When Ir2Ni in Cmcm is calculated with MACE-MPA-0 (machine-learned potential), the bulk modulus B0 is 326 GPa.